Calculated properties

## ZrCo2Si2 (I4/mmm, no. 139)
DFT-r2SCAN results
bulk modulus B0: 199 GPa

## MoRuGe (P-6m2)
MACE-MPA-0 (machine-learned potential) results
bulk modulus B0: 304 GPa

## AlY2LaO6 (R3, no. 146)
DFT-PBEsol results
bulk modulus B0: 150 GPa

## ordered MoS1.2Se0.8 (Cm, no. 8)
PET-MAD-S 1.6+D3(BJ) (machine-learned potential) results
bulk modulus B0: 45 GPa

## GaAlSr2Ba4O2 (I4/mmm, no. 139)
vdW-DF3-opt1 results
bulk modulus B0: 39 GPa

## LiRbTe (P4/nmm, no. 129)
DFT-r2SCAN results
bulk modulus B0: 19 GPa

## Ir7Ga (Fm-3m)
DFT-HSE06 results
bulk modulus B0: 359 GPa

## Sn2HfMg (R-3m, no. 166)
DFT-PBEsol results
bulk modulus B0: 76 GPa

## Ti3ZrC2Se2 (P3m1, no. 156)
DFT-PBEsol results
bulk modulus B0: 172 GPa

## ordered TaW0.5Mo0.5 (P4mm, no. 99)
EAM (force field) results
bulk modulus B0: 232 GPa

## HfCu2Si2 (I4/mmm)
PET-MAD-S 1.6 (machine-learned potential) results
bulk modulus B0: 152 GPa

## ordered Hg0.5Zn0.5Se (Pna2_1, no. 33)
DFT-PBEsol results
bulk modulus B0: 57 GPa

## VMn2As (Fm-3m)
DFT-r2SCAN results
bulk modulus B0: 259 GPa

## SnNi6TeSe (I4mm, no. 107)
MACE-MPA-0 (machine-learned potential) results
bulk modulus B0: 111 GPa

## Zn2HgTe3 (P3m1, no. 156)
PET-OMat-S (machine-learned potential) results
bulk modulus B0: 39 GPa

## Rh7FeMn4Si4 (P-43m, no. 215)
PET-OMat-S (machine-learned potential) results
bulk modulus B0: 210 GPa

## Ru5Zr4Sc (P4/mmm, no. 123)
PET-MAD-S 1.6 (machine-learned potential) results
bulk modulus B0: 139 GPa

## Zn4NiPtLa2 (Amm2, no. 38)
PET-OMat-S (machine-learned potential) results
bulk modulus B0: 70 GPa

## SnCuYS3 (Ama2, no. 40)
MACE-MPA-0 (machine-learned potential) results
bulk modulus B0: 36 GPa

## Zn3Cd2S4Se (P1)
Stillinger-Weber (force field) results
bulk modulus B0: 72 GPa

## Pt3SeS5 (Cm, no. 8)
PET-OMat-S+D3(BJ) (machine-learned potential) results
remark: doubtful: it relaxed to a cell whose proportions differ from the given one's by over 8%
bulk modulus B0: 64 GPa

## Ni3Ru3CuMo (Pmm2, no. 25)
PET-OMat-S (machine-learned potential) results
bulk modulus B0: 217 GPa

## Zn2RhHf (Cmm2, no. 35)
PET-MAD-S 1.6 (machine-learned potential) results
remark: doubtful: it relaxed to a cell whose proportions differ from the given one's by over 8%
bulk modulus B0: 114 GPa

## TlRb5Cl2Br4 (Cm, no. 8)
PET-OMat-S (machine-learned potential) results
bulk modulus B0: 13 GPa